LaAg5Se4 (space group C2/m, #12) | r2SCAN | average distance from the Se site to the atoms in its nearest-neighbour shell: 2.753 Å
C6H9N3Se2 (space group P2_1, #4) | HSE06+D3 | average distance from the Se site to the atoms in its nearest-neighbour shell: 1.815 Å